Computed values

We ran HSE06 hybrid DFT on Cu on the Sb site (Cu_Sb) in BiSbTe3 (P2/m, #10) (alloy with ordered site occupancies) and found that its nearest-neighbour Cu–Te distance, charge state -2 is 2.56 Å and its displacement of Cu from the lattice site in charge state -2 is 1.23 Å.